Calculations on tetragonal Ca-Cr-In compound CaCrIn$_{5}$ (P4/mmm, #123) with DFT (r2SCAN) yield a magnetization M of 0.5 μB/atom. With DFT (r2SCAN), we obtain for monoclinic Y-Ga-Al compound Y$_{3}$Ga$_{3}$Al (C2/m, #12) a magnetization M of 0.2 μB/atom. Calculations on trigonal NpVI$_{6}$ (neptunium vanadium iodide) (P$\bar{3}$1m, #162) with r2SCAN+U+rVV10 yield a magnetization M of 0.0 μB/atom. Calculations on U3Pt3Sb4 (I-43d) with DFT (r2SCAN) yield a magnetization M of 0.0 μB/atom. With r2SCAN+U, we obtain for SrLaNiO4 (Cmcm) a magnetization M of 0.1 μB/atom. With r2SCAN+U, we obtain for trigonal BaMoP$_{2}$O$_{8}$ (P$\bar{3}$, #147) a magnetization M of 0.2 μB/atom. Calculations on monoclinic CaCeI$_{4}$ (calcium cerium iodide) (P2/m, #10) with r2SCAN+rVV10 yield a magnetization M of 0.0 μB/atom. With r2SCAN+rVV10, we obtain for Ca6As2N (P21/c) a magnetization M of 0.1 μB/atom. With DFT (r2SCAN), we obtain for MgRh3B (Imm2) a magnetization M of 0.1 μB/atom. With r2SCAN+U, we obtain for BiNiTaO6 (P42nm) a magnetization M of 0.0 μB/atom. With r2SCAN+rVV10, we obtain for rhombohedral PuIClF (R3m, #160) a magnetization M of 1.2 μB/atom. With DFT (r2SCAN), we obtain for trigonal V$_{3}$MoGa$_{2}$C$_{2}$ (vanadium molybdenum gallium carbide) (P3m1, #156) a magnetization M of 0.0 μB/atom. Calculations on rhombohedral LuUO$_{4}$ (lutetium uranium oxide) (R$\bar{3}$m, #166) with r2SCAN+U yield a magnetization M of 0.0 μB/atom. Calculations on triclinic Co$_{2}$MnPaO$_{6}$ (cobalt manganese protactinium oxide) (P1, #1) with r2SCAN+U yield a magnetization M of 0.4 μB/atom. Calculations on orthorhombic O$_{2}$Zn$_{2}$F$_{5}$ (Cmmm, #65) with DFT (r2SCAN) yield a magnetization M of 0.1 μB/atom. Calculations on monoclinic Li$_{2}$HgPuCl$_{8}$ (lithium mercury plutonium chloride) (P2/m, #10) with r2SCAN+rVV10 yield a magnetization M of 0.3 μB/atom. Calculations on MgTiV(PO4)3 (Cc) with r2SCAN+U yield a magnetization M of 0.1 μB/atom. Calculations on cubic CuPd$_{2}$O$_{4}$ (copper palladium oxide) (Fd$\bar{3}$m, #227) with DFT (r2SCAN) yield a magnetization M of 0.0 μB/atom. Calculations on Na2InPuF8 (Pmmm) with DFT (r2SCAN) yield a magnetization M of 0.4 μB/atom. Calculations on Sc2Fe3Si4 (P21/c) with DFT (r2SCAN) yield a magnetization M of 0.0 μB/atom. With DFT (r2SCAN), we obtain for trigonal CuZnGaF$_{6}$ (copper zinc gallium fluoride) (P$\bar{3}$1c, #163) a magnetization M of 0.0 μB/atom. Calculations on Sr2Fe3Sb(PO4)6 (R3) with r2SCAN+U yield a magnetization M of 0.1 μB/atom. Calculations on monoclinic ZnNi$_{3}$P$_{4}$O$_{14}$ (P2$_{1}$/c, #14) with r2SCAN+U yield a magnetization M of 0.0 μB/atom. Calculations on orthorhombic LaVAs$_{3}$ (lanthanum vanadium arsenide) (Pbcm, #57) with DFT (r2SCAN) yield a magnetization M of 0.0 μB/atom. With r2SCAN+rVV10, we obtain for orthorhombic FrAuPuSe$_{3}$ (francium gold plutonium selenide) (Cmcm, #63) a magnetization M of 0.0 μB/atom. Calculations on rhombohedral Ba-Pd compound Ba$_{3}$Pd$_{2}$ (R$\bar{3}$c, #167) with DFT (r2SCAN) yield a magnetization M of 0.0 μB/atom. Calculations on monoclinic V-Ru-Ir compound V$_{2}$RuIr (P2$_{1}$/m, #11) with DFT (r2SCAN) yield a magnetization M of 0.1 μB/atom. Calculations on ZrFe2SiP (I4mm) with DFT (r2SCAN) yield a magnetization M of 0.0 μB/atom. With DFT (r2SCAN), we obtain for tetragonal Y-Cu-Ag compound Y$_{5}$Cu$_{2}$Ag (I4/mcm, #140) a magnetization M of 0.1 μB/atom. With r2SCAN+U, we obtain for triclinic Ca$_{2}$FeB$_{2}$O$_{6}$ (P$\bar{1}$, #2) a magnetization M of 0.0 μB/atom. Calculations on orthorhombic Mn-Fe-Pt-Ga compound MnFePtGa (Imm2, #44) with DFT (r2SCAN) yield a magnetization M of 0.0 μB/atom. Calculations on BiNi2InO6 (R3) with r2SCAN+U yield a magnetization M of 0.0 μB/atom.